Calculated properties

HSE run on GdTaO4 (P2/c) finished: heat of formation = -3.35 eV/atom
r2SCAN+rVV10 run on Ba2GaHP4O14 (P-1) finished: heat of formation = -2.65 eV/atom
r2SCAN+rVV10 run on F6Li2Tc (#162) finished: heat of formation = -2.87 eV/atom
r2SCAN+rVV10 run on ordered Mg0.4Cd0.6Se (#36) finished: heat of formation = -1.01 eV/atom
r2SCAN+rVV10 run on Ag2GaInSe4 (#82) finished: heat of formation = -0.51 eV/atom
r²SCAN run on GeO56Ti7V16 (#148) finished: heat of formation = -2.69 eV/atom
r²SCAN run on Cr2W (#227) finished: heat of formation = 0.27 eV/atom
r2SCAN+U run on CrNi8O16Zn7 (#12) finished: heat of formation = -1.41 eV/atom